compound; symmetry; case; method; volume [Å³/atom]
CaLaIr4As4; P4/mmm, No. 123; +4.5% biaxial strain in the (001) plane; LAK; 20.5
La2Ni4InSi3; P-4m2; -; CHGNet 0.3.0 (machine-learned potential); 17.2